DFT results

Crystal; System; Functional; Remark; Total Bader charge Q of the gas-derived atoms in the TS structure [e]; Summed Bader partial charge of the atoms supplied by the gas (after reaction, before product desorption) [e]
amorphous SiO2 surface with 1.4 free OH/nm²; "etch step (*O)2SiF2 + Cl2(g) → (*O)SiClF2 + *OCl (Cl2 breaking the Si-O back bond; once the site has reacted with 1 HF), 1.45 nm² slab cell, reaction at the Si with starting bonds of 1.58 and 1.58 Å to F and 1.59 and 1.60 Å to O, of which the 1.59 Å one is cleaved"; r2SCAN+rVV10; "one patch of a glass that a learned potential made; one site of one small amorphous model; the surface is metastable, as it has a lower form; charges from the smooth valence density"; -0.40; -0.49